First-principles data

LuZrCo₂Si₂ [No. 11] | DFT-PBEsol | shear modulus: 84 GPa | Young's modulus: 214 GPa
Sr₄SnO₆ [No. 167] | r2SCAN+rVV10 | shear modulus: 55 GPa | Young's modulus: 140 GPa
Li₁₆Zn₈Al₁₆Se₃₇S₂ [No. 1] | DFT (r2SCAN) | shear modulus: 20 GPa | Young's modulus: 52 GPa
Mg₂Zn(CN₂)₃ [No. 167] | DFT (r2SCAN) | shear modulus: 29 GPa | Young's modulus: 81 GPa
PdPtSe₂ [No. 14] | DFT (r2SCAN) | shear modulus: 31 GPa | Young's modulus: 85 GPa
Ni31GeO32 [Pm-3m] | r2SCAN+U | shear modulus: 103 GPa | Young's modulus: 266 GPa
Sc₇O₆N₂ [No. 225] | DFT (r2SCAN) | shear modulus: 129 GPa | Young's modulus: 312 GPa
BaSr₃O₄ [No. 221] | r2SCAN+rVV10 | shear modulus: 53 GPa | Young's modulus: 133 GPa
Cs₅Ir₁₄O₂₈ [No. 174] | DFT (r2SCAN) | shear modulus: 21 GPa | Young's modulus: 54 GPa
Sr3Te2Br2 [R-3m] | r2SCAN+rVV10 | shear modulus: 12 GPa | Young's modulus: 30 GPa
Li₃Au₂₈Zn₁₈In₇ [No. 146] | DFT (r2SCAN) | shear modulus: 23 GPa | Young's modulus: 65 GPa
Zr₉Ga₂C₆ [No. 10] | DFT (r2SCAN) | shear modulus: 111 GPa | Young's modulus: 270 GPa
HfZr₇AgAl₂Pb₄N₄ [No. 6] | DFT (r2SCAN) | shear modulus: 38 GPa | Young's modulus: 102 GPa
Ra₄Hg₄As [No. 164] | r2SCAN+D4 | shear modulus: 7 GPa | Young's modulus: 19 GPa
CsBaTa₃Ru₈In₂Sn₅ [No. 47] | r2SCAN+rVV10 | shear modulus: 75 GPa | Young's modulus: 190 GPa
Sc₅Ni₃ [No. 130] | DFT (r2SCAN) | shear modulus: 24 GPa | Young's modulus: 66 GPa
VFe3B4 [P21/m] | DFT (r2SCAN) | shear modulus: 186 GPa | Young's modulus: 444 GPa
Be15Al4O21 [Cm] | DFT (r2SCAN) | shear modulus: 156 GPa | Young's modulus: 376 GPa
BaLaPd₄GeSi₃ [No. 123] | DFT (r2SCAN) | shear modulus: 36 GPa | Young's modulus: 94 GPa
K2HfO2(O2) [C2/c] | DFT (r2SCAN) | shear modulus: 12 GPa | Young's modulus: 34 GPa
Mg₁₅PtTi₁₆O₄₈ [No. 1] | DFT (r2SCAN) | shear modulus: 82 GPa | Young's modulus: 212 GPa
CuV4S8 [F-43m] | DFT (r2SCAN) | shear modulus: 22 GPa | Young's modulus: 61 GPa
CeRu2P2 [I4/mmm] | DFT (r2SCAN) | shear modulus: 102 GPa | Young's modulus: 245 GPa
La₂Y₅Hf₆N₁₅ [No. 8] | DFT (r2SCAN) | shear modulus: 105 GPa | Young's modulus: 266 GPa